Simulation summary

Crystal  Case  Method  Result
GdCu₂In  (110) surface slab, ≈9 Å thick, Gd → Hf substitution at the outermost Gd sites  PBEsol+SOC  theoretical band gap Eg 0.00 eV
α-molybdenum trioxide  substitutional Li on the Mo site (Li(Mo)), with 12.5% lithium  rVV10  net spin magnetic moment per cell 1 μB; maximum local spin moment 0.388 μB